Computed values

bcc Mo(211) with 8.2 C atoms per nm², deposited at random and annealed, mean of 2 samples, 146 Å² surface cell
functional: PBEsol + Boltzmann transport
remark: the same calculation in r2SCAN missed its lab check
surface diffuseness 1 − p (0 = fully specular): 0.779
resistivity increase due to surface scattering times film thickness, per surface, for thick films, averaged over the direction of current flow: 8.67 μΩ cm nm
(ρ − ρ_bulk)·d per surface of a thick film, current parallel to [11̄1̄]: 7.66 μΩ cm nm
(ρ − ρ_bulk)·d per surface of a thick film, current parallel to [011̄]: 9.68 μΩ cm nm

single Co adsorbate per surface cell on the Si-terminated (111) surface of fluorite CoSi₂, termination with the outermost layer 0.77 Å above the (Co) layer beneath it, 147 Å² surface supercell
functional: LAK + Boltzmann transport
remark: the same calculation in r2SCAN missed its lab check on pure metals; a lower electronic state was found but not used
surface diffuseness 1 − p (0 = fully specular): 0.624
surface-scattering contribution to the resistivity–thickness product per surface, thick-film limit: 11.89 μΩ cm nm
diffuse scattering cross-section per defect, σ_diff: 47.9 Å²
increase in ρt over the clean surface, normalized to 1 defect per nm²: 9.13 μΩ cm nm

Al-terminated θ-CuAl2(110) under a graphene monolayer, cut with its top layer 1.35 Å above the next (Al) layer, termination variant 1, 163 Å² surface cell
functional: LAK + Boltzmann transport
remark: the same calculation in r2SCAN missed its lab check on pure metals
surface diffuseness 1 − p (0 = fully specular): 0.393
resistivity increase due to surface scattering times film thickness, per surface, for thick films, averaged over the direction of current flow: 5.29 μΩ cm nm
(ρ − ρ_bulk)·d per surface of a thick film, current parallel to [001]: 4.22 μΩ cm nm
(ρ − ρ_bulk)·d per surface of a thick film, current parallel to [11̄0]: 6.35 μΩ cm nm

Os2Al3-type Os2Al3(110) with a flat, clean surface, primitive surface cell
functional: r2SCAN + Boltzmann transport
remark: this method missed its lab check on pure metals
surface diffuseness 1 − p (0 = fully specular): 0.318
resistivity increase due to surface scattering times film thickness, per surface, for thick films, averaged over the direction of current flow: 18.39 μΩ cm nm
(ρ − ρ_bulk)·d per surface of a thick film, current parallel to [11̄0]: 12.53 μΩ cm nm
(ρ − ρ_bulk)·d per surface of a thick film, current parallel to [001]: 24.23 μΩ cm nm
pre-relaxation diffuseness 1 - p of electron scattering (0 if perfectly specular): 0.273
resistivity size-effect coefficient per surface, Δρ × t, thick-film limit, diffuse limit (p = 0): 57.82 μΩ cm nm